Calculated properties

Q: What does harmonic transition-state theory on rev-vdW-DF2 give for the reaction AlBrI3* → AlBrI2* + I* on Al-terminated D023-ZrAl3(110) (remark: this method missed its lab check on barriers; no saddle, as the path falls straight to the products)?
A: The base-10 logarithm of the forward reaction rate constant in s⁻¹ at 200 °C is 12.6, the base-10 logarithm of the forward reaction rate constant in s⁻¹ at 300 °C is 12.7, the base-10 logarithm of the forward reaction rate constant in s⁻¹ at 400 °C is 12.7 and the log10 of the reverse rate coefficient in s⁻¹ per surface site at 300 °C, for unit coverages of the reacting species is 0.6.

Task: estimate the harmonic transition-state theory on RPBE//rev-vdW-DF2 result for HCHO* → HCO* + H* on the Al-terminated NiAl(100) surface.
Answer: base-10 logarithm of the forward reaction rate constant in s⁻¹ at 200 °C 6.6, base-10 logarithm of the forward reaction rate constant in s⁻¹ at 300 °C 7.8, base-10 logarithm of the forward reaction rate constant in s⁻¹ at 400 °C 8.6, log10 of the reverse rate coefficient in s⁻¹ per surface site at 300 °C, for unit coverages of the reacting species 4.6 and common logarithm of the reaction probability per molecule striking the surface from the gas at 300 °C 0.0

Task: estimate the harmonic transition-state theory on rev-vdW-DF2 result for the SiH2Cl–Cl bond-breaking step SiH2Cl2* → SiH2Cl* + Cl* on Si-terminated NbSi2(10-12) with 7.8 CH3O nm⁻² preadsorbed (slab cell with a surface area of 1.53 nm²) (remark: this method missed its lab check on clean surfaces' barriers; the surface itself rearranges; an adsorbed state may be short-lived; it may split as it lands; the layer rearranges into a higher form than its reference, and a lower one may exist; only an estimate, as no saddle converged; further bonds break past the saddle).
Answer: base-10 logarithm of the forward reaction rate constant in s⁻¹ at 200 °C -4.6, base-10 logarithm of the forward reaction rate constant in s⁻¹ at 300 °C -2.0 and base-10 logarithm of the forward reaction rate constant in s⁻¹ at 400 °C -0.1

Task: estimate the harmonic transition-state theory on RPBE//rev-vdW-DF2 result for the reaction Rh(EtCp)(cod)* → Rh(cyclo[CCH2CH2CHCHCH2CH2CH])(EtCp)* + H* on Rh(211) precovered with 7.3 CO per nm² (1.78 nm² cell, cod: 1,5-cyclooctadiene) (remark: may be too fast, as any rise to the separated fragments isn't counted; the reactant is unbound in this method, so this means little).
Answer: base-10 logarithm of the forward reaction rate constant in s⁻¹ at 200 °C 13.0, base-10 logarithm of the forward reaction rate constant in s⁻¹ at 300 °C 13.1 and base-10 logarithm of the forward reaction rate constant in s⁻¹ at 400 °C 13.1

Q: What does harmonic transition-state theory on rev-vdW-DF2 give for the dissociation of adsorbed Hf(NH2)F into adsorbed Hf(NH)F and H on the Hf/N-terminated HfN(100) surface (remark: this method missed its lab check on barriers; the barrier may be too low, as DFT didn't follow the whole path)?
A: The base-10 logarithm of the forward reaction rate constant in s⁻¹ at 200 °C is 5.2, the base-10 logarithm of the forward reaction rate constant in s⁻¹ at 300 °C is 6.6, the base-10 logarithm of the forward reaction rate constant in s⁻¹ at 400 °C is 7.5 and the log10 of the reverse rate coefficient in s⁻¹ per surface site at 300 °C, for unit coverages of the reacting species is 2.7.

Task: estimate the harmonic transition-state theory on r2SCAN+rVV10//rev-vdW-DF2 result for the reaction HCOOH* → HCO* + OH* on Mo(110) precovered with 2.7 N(CH3)2 per nm² (1.12 nm² cell) (remark: the same calculation in rev-vdW-DF2 missed its lab check on clean surfaces' barriers).
Answer: base-10 logarithm of the forward reaction rate constant in s⁻¹ at 200 °C 11.6, base-10 logarithm of the forward reaction rate constant in s⁻¹ at 300 °C 11.9, base-10 logarithm of the forward reaction rate constant in s⁻¹ at 400 °C 12.1 and log10 of the reverse rate coefficient in s⁻¹ per surface site at 300 °C, for unit coverages of the reacting species -3.9

Task: estimate the harmonic transition-state theory on RPBE//rev-vdW-DF2 result for the formation of SiHI2* and H* from SiH2I2* on the Ni/Si-terminated NiSi(111) slab with Cl preadsorbed at an areal density of 6.9 nm⁻² (slab cell with a surface area of 1.16 nm²) (remark: it may split as it lands; the reactant is unbound in this method, so this means little).
Answer: base-10 logarithm of the forward reaction rate constant in s⁻¹ at 200 °C -4.8, base-10 logarithm of the forward reaction rate constant in s⁻¹ at 300 °C -1.8 and base-10 logarithm of the forward reaction rate constant in s⁻¹ at 400 °C 0.4

Q: What does harmonic transition-state theory on optB88-vdW//rev-vdW-DF2 give for the step MoO2Br2* + H* → MoO2Br* + HBr* on Mo5Si3(110) with Si termination (remark: the same calculation in rev-vdW-DF2 missed its lab check on barriers; a much lower path may exist)?
A: The log10 of the forward rate coefficient in s⁻¹ per surface site at 200 °C, for unit coverages of the reactants is -6.2, the log10 of the forward rate coefficient in s⁻¹ per surface site at 300 °C, for unit coverages of the reactants is -2.5, the log10 of the forward rate coefficient in s⁻¹ per surface site at 400 °C, for unit coverages of the reactants is 0.1 and the log10 of the reverse rate coefficient in s⁻¹ per surface site at 300 °C, for unit coverages of the reacting species is 6.1.

Q: What does harmonic transition-state theory on optB88-vdW//rev-vdW-DF2 give for the reaction Ir(EtCp)(cod)* + O* → Ir(cyclo[CCH2CH2CHCHCH2CH2CH])(EtCp)* + OH* on Ir(111) precovered with 5.0 O per nm² (1.61 nm² cell, cod: 1,5-cyclooctadiene) (remark: the same calculation in rev-vdW-DF2 missed its lab check on clean surfaces' barriers; a lower path, on which other bonds change too, may exist; only an estimate, as no saddle converged; may be too fast, as any rise to the separated fragments isn't counted)?
A: The log10 of the forward rate coefficient in s⁻¹ per surface site at 200 °C, for unit coverages of the reactants is 3.9, the log10 of the forward rate coefficient in s⁻¹ per surface site at 300 °C, for unit coverages of the reactants is 5.5 and the log10 of the forward rate coefficient in s⁻¹ per surface site at 400 °C, for unit coverages of the reactants is 6.5.

Task: estimate the harmonic transition-state theory on optB88-vdW//rev-vdW-DF2 result for Ni(tmeda)Cl2* + Al(CH3)3* → Ni(tmeda)Cl* + Al(CH3)3Cl* on Al-terminated Ni2Al3(10-11) (tmeda: tetramethylethylenediamine) (remark: the same calculation in rev-vdW-DF2 missed its lab check on barriers; only an estimate, as no saddle converged).
Answer: log10 of the forward rate coefficient in s⁻¹ per surface site at 200 °C, for unit coverages of the reactants 5.5, log10 of the forward rate coefficient in s⁻¹ per surface site at 300 °C, for unit coverages of the reactants 6.9, log10 of the forward rate coefficient in s⁻¹ per surface site at 400 °C, for unit coverages of the reactants 8.0 and log10 of the reverse rate coefficient in s⁻¹ per surface site at 300 °C, for unit coverages of the reacting species 3.9

Q: What does harmonic transition-state theory on optB88-vdW//rev-vdW-DF2 give for the reaction Cu(hfac)2* + H* → Cu(hfac)* + Hhfac* on Al/Cu-terminated θ-CuAl2(101) (Hhfac: hexafluoroacetylacetone (enol), hfac: hexafluoroacetylacetonate) (remark: the same calculation in rev-vdW-DF2 missed its lab check on barriers; a bond is so stretched that an adsorbate may be little more than its pieces; the barrier may be far too high, as the path may not begin at the reactant's lowest pose; only an estimate, as no saddle converged)?
A: The log10 of the forward rate coefficient in s⁻¹ per surface site at 200 °C, for unit coverages of the reactants is -0.9, the log10 of the forward rate coefficient in s⁻¹ per surface site at 300 °C, for unit coverages of the reactants is 1.7 and the log10 of the forward rate coefficient in s⁻¹ per surface site at 400 °C, for unit coverages of the reactants is 3.5.

Task: estimate the harmonic transition-state theory on r2SCAN+rVV10//rev-vdW-DF2 result for the reaction AlH(CH3)2* → AlH(CH3)* + CH3* on Al-terminated RuAl(100) precovered with 1.9 PF3 per nm² (1.07 nm² cell) (remark: the same calculation in rev-vdW-DF2 missed its lab check on clean surfaces' barriers; it may split as it lands).
Answer: base-10 logarithm of the forward reaction rate constant in s⁻¹ at 200 °C 3.9, base-10 logarithm of the forward reaction rate constant in s⁻¹ at 300 °C 5.6 and base-10 logarithm of the forward reaction rate constant in s⁻¹ at 400 °C 6.8